We ran HSE06 ΔSCF on r²SCAN+rVV10 geometries on a C atom (in a molecule with no bond to the surface; bonded to 2 H, O and C) of intact adsorbed EtOH on non-crystalline Si<sub>3</sub>N<sub>4</sub> functionalized with NH<sub>2</sub> at 4.3 groups/nm² and NH at 4.3 groups/nm² (at a coverage of 0.86/nm²) (remark: its lab check passed, but had no case like this; one small patch, and a learned potential made the glass; the surface is metastable, as it has a lower form) and found that its C 1s binding energy (referenced to the vacuum level of the adsorbate-free surface, calibrated to one measured line) is 290.87 eV.
We ran PBEsol ΔSCF on r²SCAN+rVV10 geometries on a C atom (bonded to 3 H and N; one of 6 alike) of intact adsorbed SiH(NMe2)3 on clean m-ZrO<sub>2</sub>(-111) (at a coverage of 0.75/nm²) (remark: its lab check passed, but had no case like this) and found that its C 1s binding energy (referenced to the vacuum level of the adsorbate-free surface, calibrated to one measured line) is 290.52 eV.
When a C atom (in C12H14O3Y; bonded to H, O, 2 C and Y) of the adsorbed product of the step O-Y(MeCp)2* + O3 → O-Y(MeCp)(MeCpO3)* (earlier: Y(MeCp)3 binds at O-H and loses MeCp as MeCpH) on SiO<sub>2</sub>(101) (α-cristobalite, single SiOH: 4.9 nm⁻²) (at a coverage of 0.61/nm²) is calculated with PBEsol ΔSCF on r²SCAN+rVV10 geometries (remark: its lab check passed, but had no case like this; the product may have lower forms), the C 1s binding energy (referenced to the vacuum level of the adsorbate-free surface, calibrated to one measured line) is 291.59 eV.
We ran PBEsol ΔSCF on r²SCAN+rVV10 geometries on a C atom (bonded to 3 H and C; one of 2 alike) of intact adsorbed Ru(EtCp)2 on fluorine-terminated m-HfO<sub>2</sub>(001) with a bridging F density of 7.6 nm⁻² (at a coverage of 0.95/nm²) (remark: its lab check passed, but had no case like this; one of several forms of this termination; the surface is metastable, as it has a lower form) and found that its C 1s binding energy (referenced to the vacuum level of the adsorbate-free surface, calibrated to one measured line) is 289.86 eV.
When a C atom (in C2H5S; bonded to 2 H, C and S) of reacted EtSH (split into C2H5S (on Zn) and H (on O)) on bare w-ZnO(10-10) (at a coverage of 0.75/nm²) is calculated with PBEsol ΔSCF on r²SCAN+rVV10 geometries (remark: its lab check passed, but had no case like this; other products may be lower), the C 1s binding energy (referenced to the vacuum level of the adsorbate-free surface, calibrated to one measured line) is 290.30 eV.
We ran PBEsol ΔSCF on r²SCAN+rVV10 geometries on a C atom (bonded to 3 H and N; one of 6 alike) of intact adsorbed HfCp(NMe2)3 on bare hexagonal La<sub>2</sub>O<sub>3</sub>(0001) surface (at a coverage of 0.83/nm²) (remark: its lab check passed, but had no case like this; a little less sure, as it converged slowly) and found that its C 1s binding energy (referenced to the vacuum level of the adsorbate-free surface, calibrated to one measured line) is 290.05 eV.
We ran r²SCAN ΔSCF on r²SCAN+rVV10 geometries on a C atom (in C2H6N; bonded to 3 H and N; one of 2 alike) of the adsorbed product of the step Ta(NMe2)5 → Ta(NMe2)4* + NMe2* on pristine copper (111) substrate (at a coverage of 1.14/nm²) (remark: its lab check passed, but had no case like this; the product may have lower forms; the hole is probably overscreened in this small cell) and found that its C 1s core-level binding energy relative to E<sub>F</sub> (calibrated against one experimental peak) is 285.33 eV.
We ran HSE06 ΔSCF on r²SCAN+rVV10 geometries on a C atom (in C9H21O3Ti; bonded to H, O and 2 C; one of 3 alike) of the adsorbed product of the step O-H* + Ti(OiPr)4 → O-Ti(OiPr)3* + iPrOH on chlorinated α-Al2O3(0001), with 5.1 terminal Cl and 5.1 bridging OH per nm² (coverage 0.73 per nm²) (remark: its lab check passed, but had no case like this; the product may have lower forms) and found that its C 1s binding energy (referenced to the vacuum level of the adsorbate-free surface, calibrated to one measured line) is 293.21 eV.
When an added C atom (bonded to 4 W at 1.92 to 2.17 Å; in the electrode's outer plane that the polarization points towards) at C on O's site (in the electrode's outer plane that the polarization points towards) in a stack of W(001)/orthorhombic Hf<sub>0.5</sub>Zr<sub>0.5</sub>O<sub>2</sub>/W(001) stack with 6.0 extra O atoms per nm² is calculated with LAK ΔSCF on r²SCAN geometries (remark: atoms' shifts narrowly missed their lab check; one small model of the interface; the stack has a lower, rebuilt form; atoms move off their sites; the oxide's binding energies are probably too high), the Fermi-level-referenced C 1s binding energy (calibrated with one measured line) is 282.73 eV.
We ran PBEsol ΔSCF on r²SCAN+rVV10 geometries on a C atom (in CF2; bonded to 2 F, and to C and Si of the surface) of reacted CF2 (turned into C2H3F2 (with CH3 from the slab, on Si)) on Si(111) with CH<sub>3</sub> chemisorbed on all top-layer Si atoms, one per atom (at a coverage of 0.87/nm²) (remark: other products may be lower) and found that its C 1s binding energy (referenced to the vacuum level of the adsorbate-free surface, calibrated to one measured line) is 292.45 eV.
We ran RPBE ΔSCF on r²SCAN+rVV10 geometries on a C atom (in C8H21N2Si; bonded to 2 H, N and C; C-N 1.49 Å, C-C 1.51 Å) of reacted SiH2(NEt2)2 (split into C8H21N2Si (on W) and H (on W)) on pristine tungsten (110) substrate (at a coverage of 0.67/nm²) (remark: its lab check passed, but had no case like this; other products may be lower) and found that its C 1s core-level binding energy relative to E<sub>F</sub> (calibrated against one experimental peak) is 285.89 eV.
We ran PBEsol ΔSCF on r²SCAN+rVV10 geometries on a C atom (in CO; bonded to O, and to Ti of the surface) of the adsorbed product of the step CoCp(CO)2 → Co(C5H5)(CO)* + CO* on clean TiN(100) (at a coverage of 0.86/nm²) (remark: its lab check passed, but had no case like this; the product may have lower forms) and found that its C 1s core-level binding energy relative to E<sub>F</sub> (calibrated against one experimental peak) is 285.97 eV.
We ran HSE06 ΔSCF on r²SCAN+rVV10 geometries on a C atom (bonded to H, 2 C and Mg; C-C 1.37 to 1.45 Å, C-Mg 2.52 Å; one of 2 alike) of intact adsorbed MgCp2 on bare Ge(100) p(2×2) surface with tilted dimers (at a coverage of 0.78/nm²) (remark: its lab check passed, but had no case like this; partly dissociated, with a bond stretched by over 18%; less sure, as electrons probably drifted into a level that the hole pulls down) and found that its C 1s binding energy (referenced to the vacuum level of the adsorbate-free surface, calibrated to one measured line) is 289.22 eV.
When a C atom (in C2H6Ga; bonded to 3 H and Ga) of reacted GaMe3 (split into C2H6Ga (on Al and F) and CH3 (on Al)) on (0001)-oriented AlN with three-quarters of a monolayer of fluorine atoms, referenced to the topmost aluminum layer (at a coverage of 1.00/nm²) is calculated with HSE06 ΔSCF on r²SCAN+rVV10 geometries (remark: its lab check passed, but had no case like this; the slab has an unscreened polarization field; the slab's own field lowers the top's lines by roughly 0.55 eV against the substrate's; other products may be lower), the C 1s binding energy (referenced to the vacuum level of the adsorbate-free surface, calibrated to one measured line) is 289.95 eV.
We ran PBEsol ΔSCF on r²SCAN+rVV10 geometries on a C atom (bonded to O and Co; one of 2 alike) of intact adsorbed Co(CO)3(NO) on Ir(111)-(2×2) with 0.25 ML of O in fcc sites (at a coverage of 0.98/nm²) (remark: its lab check passed, but had no case like this; partly dissociated, with a bond stretched by over 18%; at best metastable, as a reacted form is lower) and found that its C 1s core-level binding energy relative to E<sub>F</sub> (calibrated against one experimental peak) is 286.08 eV.
We ran PBEsol ΔSCF on r²SCAN+rVV10 geometries on a C atom (in CH3; bonded to 3 H, and to O of the surface; one of 2 alike) of reacted AlMe3 (split into CH3Al (on O), CH3 (on O) and CH3CuO (with CuO from the slab, with no bond to the surface)) on bare Cu2O(111) (coverage 0.81 per nm²) (remark: its lab check passed, but had no case like this; another termination may be more stable; the surface is metastable, as it has a lower form; includes a rearrangement of the slab; other products may be lower; less sure, as electrons probably drifted into a level that the hole pulls down) and found that its C 1s binding energy (referenced to the vacuum level of the adsorbate-free surface, calibrated to one measured line) is 291.12 eV.